Calculated properties

- gaseous W(CO)(PH3), name: carbonyl(phosphine)tungsten: binary-encounter-Bethe (BEB) theory on Hartree-Fock orbitals with an ωB97M-V threshold (remark: not checked against measurements; Hartree-Fock's electronic state may differ from DFT's) total electron ionization cross section at 8 eV 0.360 Å², total electron ionization cross section at 10 eV 1.48 Å², total electron ionization cross section at 12 eV 2.68 Å², total electron ionization cross section at 15 eV 4.36 Å², total electron ionization cross section at 20 eV 7.41 Å², total electron ionization cross section at 30 eV 11.3 Å²
- scandium trialuminide (space group Pm-3m), slip by 1/2[1-10] on the (111) plane, slip between atomic layers 2.43 Å apart, 3% tension along the plane normal, energies as enthalpies at fixed normal stress: PBEsol on r²SCAN geometries (remark: not checked against measurements) unstable SFE with out-of-plane relaxation only 759 mJ/m², generalized stacking fault energy (GSFE) at the end of the slip path, relaxed only normal to the fault plane 432 mJ/m²